DFT results

V₂UO₆ in No. 162 by DFT-r2SCAN → max. atomic moment 1.13 μ_B, magnetic polarization J 0.45 T, energy gain of the FM state over the most stable alternative spin configuration 6 meV per magnetic atom
RhMn₂Te₆ in No. 14 by DFT-r2SCAN → max. atomic moment 4.28 μ_B, magnetic polarization J 0.00 T, magnitude of the spin polarisation P at the Fermi energy 0.00 %, energy gain of the FM state over the most stable alternative spin configuration -45 meV per magnetic atom
PdCoZr₄ in No. 97 by DFT-r2SCAN → max. atomic moment 0.97 μ_B, magnetic polarization J 0.00 T, magnitude of the spin polarisation P at the Fermi energy 0.00 %, energy gain of the FM state over the most stable alternative spin configuration -18 meV per magnetic atom
Hg₂Ti₄N in No. 227 by r2SCAN+rVV10 (remark: the magnetic order is undecided) → max. atomic moment 0.23 μ_B, magnetic polarization J 0.00 T, magnitude of the spin polarisation P at the Fermi energy 0.00 %, energy gain of the FM state over the most stable alternative spin configuration -2 meV per magnetic atom